{"compound": "fluorine-passivated anatase TiO2(101), 5.2 terminal + 5.2 bridging F per nm²", "system": "Si atom (in H2ISi; bonded to 2 H and I, and to F of the surface) of reacted SiH2I2 (split into FH2ISi (with F from the slab, with no bond to the surface) and I (on Ti)), θ = 0.86 nm⁻²", "method": "HSE06 ΔSCF on r²SCAN+rVV10 geometries", "remark": "not checked against measurements; other products may be lower", "Si 2p3/2 binding energy minus that of Si coordinated by 2 H and 2 I in gas-phase SiH2I2 [eV]": 0.10}
{"compound": "Mo(110) with half a monolayer of O adsorbed at three-fold hollows in a (2×1) pattern", "system": "Si atom (in C8H21N2Si; bonded to H and 2 N, and to O of the surface) of reacted SiH2(NHtBu)2 (split into C8H21N2Si (on O) and H (on Mo)), θ = 0.55 nm⁻²", "method": "PBEsol ΔSCF on r²SCAN+rVV10 geometries", "remark": "not checked against measurements; other products may be lower", "core-level Si 2p3/2 binding-energy shift (relative to Si bonded to 2 H and 2 N in gaseous SiH2(NHtBu)2, after adding the adsorbate-free surface's work function) [eV]": 0.58}
{"compound": "clean (100) facet of the cubic polymorph of TaN (distorted structure)", "system": "Si atom (bonded to 2 H and 2 N, and to N of the surface) of intact adsorbed SiH2(NEt2)2, θ = 0.65 nm⁻²", "method": "PBEsol ΔSCF on r²SCAN+rVV10 geometries", "remark": "not checked against measurements; the thin slab distorts; the surface is metastable, as it has a lower form; the slab is probably too thin, so it may be 0.4 eV off", "core-level Si 2p3/2 binding-energy shift (relative to Si bonded to 2 H and 2 N in gaseous SiH2(NEt2)2, after adding the adsorbate-free surface's work function) [eV]": -0.54}
{"compound": "(111) face of TiN with NH filling all positions of the missing next nitrogen layer", "system": "Si atom (in SiH3; bonded to 3 H, and to N of the surface) of the adsorbed product of the step N-H* + SiH3(NiPr2) → N-SiH3* + HNiPr2, θ = 1.08 nm⁻²", "method": "RPBE ΔSCF on r²SCAN+rVV10 geometries", "remark": "not checked against measurements; an idealized termination; the product may have lower forms; the hole is probably overscreened in this small cell", "vacuum-referenced Si 2p3/2 BE shift (adsorbate-free substrate's work function added) from the gas-phase SiH3(NiPr2) value for Si with bonds to 3 H and N [eV]": -2.99}
{"compound": "OH-terminated α-cristobalite SiO2(101) bearing 4.9 single Si–OH groups per square nanometer", "system": "Si atom (in C3H9O4Si; bonded to 2 O and C, and to O of the surface) of the adsorbed product of the step O-SiHMe(OEt)* + O3 → O-SiMe(OEt)(OOOH)* (earlier: SiHMe(OEt)2 binds at O-H and loses OEt as EtOH), θ = 0.61 nm⁻²", "method": "r²SCAN ΔSCF on r²SCAN+rVV10 geometries", "remark": "not checked against measurements; the product may have lower forms", "core-level Si 2p3/2 binding-energy shift (relative to Si bonded to H, 2 O and C in gaseous SiHMe(OEt)2) [eV]": 1.17, "initial-state part of the Si 2p3/2 shift (relative to Si bonded to H, 2 O and C in gaseous SiHMe(OEt)2) [eV]": 1.78, "final-state (screening) part of the Si 2p3/2 shift (relative to Si bonded to H, 2 O and C in gaseous SiHMe(OEt)2) [eV]": -0.61}
{"compound": "bare (110)-oriented tantalum surface", "system": "Si atom (in H3NSi3; bonded to H, N and Si, and to 3 Ta of the surface; one of 2 alike) of reacted trisilylamine (split into H3NSi3 (on Ta) and 6 × H (on Ta)), θ = 0.81 nm⁻²", "method": "PBEsol ΔSCF on r²SCAN+rVV10 geometries", "remark": "not checked against measurements; other products may be lower", "vacuum-referenced Si 2p3/2 BE shift (adsorbate-free substrate's work function added) from the gas-phase SiH3(NSi2H6) value for Si with bonds to 3 H and N [eV]": -2.39}
{"compound": "bare Si(111), with adatoms and rest atoms (2×2)", "system": "Si atom (in C3H9Si; bonded to 3 C, and to Si of the surface) of reacted SiMe3Cl (split into C3H9Si (on Si) and Cl (on Si)), coverage 0.65 per nm²", "method": "r²SCAN ΔSCF on r²SCAN+rVV10 geometries", "remark": "not checked against measurements; the real surface's full reconstruction is left out; other products may be lower", "Si 2p3/2 binding energy minus that of Si bonded to 3 C and one Cl in Si(CH3)3Cl gas [eV]": -2.30, "ground-state (initial-state) contribution to the Si 2p3/2 binding-energy shift relative to Si bonded to 3 C and Cl in gaseous SiMe3Cl [eV]": -0.24, "final-state contribution to the Si 2p3/2 core-level shift vs. Si bonded to 3 C and Cl in gas-phase SiMe3Cl [eV]": -2.06}
{"compound": "clean (001) face of HfO2 in the monoclinic phase", "system": "Si atom (bonded to 4 H, and to O and Hf of the surface) of intact adsorbed SiH4, θ = 0.95 nm⁻²", "method": "PBEsol ΔSCF on r²SCAN+rVV10 geometries", "remark": "not checked against measurements; the surface is metastable, as it has a lower form; at best metastable, as a reacted form is lower; a bond of the surface opens", "Si 2p3/2 chemical shift referenced to the silicon atom bonded to 4 H in the free SiH4 molecule [eV]": 0.04}